Calculated properties

Formula & Case & Theory & A(¹³C) principal value (smallest in magnitude) [MHz] & Intermediate-magnitude principal value of the ¹³C hyperfine tensor [MHz] & Principal ¹³C hyperfine coupling constant of largest magnitude [MHz] & Core polarisation term of the ¹³C isotropic HFCC [MHz] \\
\hline
4H-carborundum & pair made of vanadium replacing silicon and arsenic replacing silicon, 4H polytype, charge +1, spin 1/2, on the hexagonal site of Si and the quasi-cubic site of Si, about Cs symmetry, nucleus: C with 3 Si at 1.87 Å and 1 V at 1.97 Å, 1.97 Å from the atom with the most spin & HSE06 & -14.1 & -18.8 & -19.5 & 2.88 \\